Crystal; Symmetry; Case; measured; Method; Result
ordered Mg0.4Zn0.6Te; Imm2, no. 44; -; -; PBEsol; "lattice constant a 4.377 Å; lattice constant b 21.96 Å; lattice constant c 6.256 Å; density 4.876 g/cm³; mean distance to the nearest neighbour 2.662 Å; shortest distance between two atoms 2.635 Å"
GeSi3; R-3; As substituting for Ge, 1 in 8; -; PET-MAD-S 1.6 (machine-learned potential); substitution energy -0.10 eV
Ge2Bi3SbTe8; Pm; -; -; GLLB-SC; hole mass (harmonic mean over directions) 0.096 m_e
ordered In0.4Ga0.6As(11-20) slab; R3m, no. 160; 4.1 Å thick layer; -; PBE; electron affinity 3.48 eV
Sn2Si3GeN8; Pm, no. 6; -; -; PET-MAD-S 1.6 (machine-learned potential); bulk modulus 151 GPa
alpha-quartz GeO2(0001) slab; P3221, no. 154; 9.6 Å thick layer; -; RPBE; ionization energy 8.05 eV
Co3Au; Pm-3m, no. 221; -; -; PBEsol; formation energy 0.17 eV per atom
CsHfBr3; P63/mmc; -; -; PET-OMat-S (machine-learned potential); "shear modulus (Hill average) 8.82 GPa; Young's modulus (Hill average) 22.12 GPa; elastic constant C11 19.24 GPa; elastic constant C12 7.67 GPa; elastic constant C13 8.17 GPa; elastic constant C33 66.52 GPa"
SbBiSeTe2; R3m, no. 160; -; -; PET-OMat-S+D3(BJ) (machine-learned potential); volume 30.6 Å³ per atom
HfSe2; -; Sb substituting for Se in a sheet, under -0.8% of biaxial strain in its plane, 1 in 24; -; PBEsol; "lattice constant a 3.678 Å; height between the outermost atoms 3.530 Å; mean distance from the doped site to its 3 nearest neighbours 2.878 Å; change in area per atom 0.000 %"
SrCaTi2O6; I-42m, no. 121; -; -; r²SCAN; formation energy -3.44 eV per atom
CdIn6As4Sb3; P1; far pair; -; r²SCAN; theoretical gap between filled and empty levels 0.000 eV
Co2PtAl; Pmmm, no. 47; -; -; PBEsol; formation energy -0.28 eV per atom
MnWO4; P2/c; (001) surface, 10.0 Å film; -; SevenNet-0 (machine-learned potential); surface energy 0.87 J/m²
Y3InPN3; P4/mmm; -; -; PBEsol; volume 16.1 Å³ per atom
Cu(0 0 1) slab; Fm-3m, no. 225; 3.6 Å thick layer; Cu (Fm-3m): mean surface energy 1.78 J/m²; CHGNet 0.3.0 (machine-learned potential); surface energy 1.12 J/m²